{"formula": "monoclinic Fe₅Ir", "sg": "C2/m, No. 12", "xc": "DFT-PBEsol", "density of states within about 0.2 eV of the Fermi level [states/eV per atom]": 0.878, "spin polarisation near the Fermi level [%]": 12.31, "shear modulus (Hill average) [GPa]": 101.5, "Young's modulus (Hill average) [GPa]": 262.4, "largest spin moment on one atom [μB]": 2.533, "Poisson's ratio (Hill average)": 0.292}
{"formula": "tetragonal AlTaO₄", "sg": "I4₁/a, No. 88", "xc": "DFT-PBEsol", "remark": "without LO-TO splitting", "highest zone-center phonon [cm⁻¹]": 817}
{"formula": "monoclinic Co₈AgPd", "sg": "C2/m, No. 12", "xc": "hybrid DFT (HSE06)", "remark": "doubtful: the cell isn't fully relaxed", "volume [Å³ per atom]": 13.1}
{"formula": "monoclinic GaAl₂N₂Sb", "sg": "P2₁, No. 4", "xc": "SCAN", "remark": "doubtful: it includes the strain energy of another functional's geometry", "formation energy [eV per atom]": -0.60}
{"formula": "orthorhombic LaInGaSn", "sg": "Pmmm, No. 47", "xc": "DFT (LDA)", "volume [Å³ per atom]": 23.9}
{"formula": "K2TeSe3", "sg": "Cc", "xc": "DFT (r2SCAN)", "remark": "doubtful: it relaxed to a cell whose proportions differ from the given one's by over 8%", "formation energy [eV per atom]": -0.84}
{"formula": "cubic Tl₂VF₆", "sg": "Fm3̄m, No. 225", "xc": "optB88-vdW", "spin polarisation near the Fermi level [%]": 100, "largest spin moment on one atom [μB]": 0.954}
{"formula": "LuCuO2", "sg": "P63/mmc", "xc": "hybrid DFT (HSE06)", "computed band gap [eV]": 3.94}
{"formula": "tetragonal LiCaSb", "sg": "P4/nmm, No. 129", "xc": "DFT (r2SCAN)", "electron effective mass [electron masses]": 0.22}
{"formula": "tetragonal Ag₂Rh₅", "sg": "I4/mmm, No. 139", "xc": "PET-MAD-S 1.6 (machine-learned potential)", "volume [Å³ per atom]": 14.7}
{"formula": "tetragonal ZrAu₂", "sg": "I4/mmm, No. 139", "xc": "BLYP", "computed band gap [eV]": 0.00}
{"formula": "monoclinic YMoO₄", "sg": "C2/c, No. 15", "xc": "DFT-PBEsol", "density of states within about 0.4 eV of the Fermi level [states/eV per atom]": 0.328, "spin polarisation near the Fermi level [%]": 67.47, "shear modulus (Hill average) [GPa]": 72.43, "Young's modulus (Hill average) [GPa]": 189.5, "highest zone-centre vibration of the computed cell [cm⁻¹]": 790.2, "Poisson's ratio (Hill average)": 0.308}